HSE06 run on alpha-BeO, interstitial Pd atom (Pd_i) (remark: a further charge may be stable; a lower state may be missing; this method missed its lab check) finished: highest stable charge q = 4 e, lowest stable charge state q = -4 e
HSE06 run on zinc-blende ZnSe [F-43m], Sr on Zn's site finished: highest stable charge q = 1 e, lowest stable charge state q = 0.00 e
HSE06 run on Ta3N5 [Cmcm], Pd on Ta's site, on the 4c site with 6 N neighbours at a mean 2.08 Å (remark: a further charge may be stable) finished: highest stable charge q = 3 e
DD-RSH-CAM run on ordered AlSb0.5As0.5 [P-4m2], O dopant on a Sb site (O_Sb), alloy with ordered site occupancies (remark: this method missed its lab check) finished: highest stable charge q = 1 e, lowest stable charge state q = -1 e
r2SCAN with HSE06 band edges run on ordered In0.25Al0.75P [P-43m], Cd dopant on an In site (Cd_In), alloy with ordered site occupancies (remark: this method missed its lab check) finished: highest stable charge q = 0.00 e, lowest stable charge state q = -1 e
r2SCAN+rVV10 with HSE06 band edges run on rock-salt PbSe [Fm-3m], K on Pb's site (remark: this method missed its lab check) finished: highest stable charge q = 0.00 e, lowest stable charge state q = -1 e
HSE06 run on Al4Sb3As [P-43m], Pd on Al's site, an ordered alloy finished: highest stable charge q = 1 e
DD-RSH-CAM run on cubic La2O3 [Ia-3], Hf on La's site, on the 8a site with 6 O neighbours at a mean 2.45 Å (remark: a lower state may be missing; this method missed its lab check) finished: highest stable charge q = 1 e